DFT results

[BLYP] In2SnSiO6 [P31m]: volume = 16.8 Å³/atom
[DFT-PBEsol] Ir₂Ca₃B [C2/c]: volume = 21.4 Å³/atom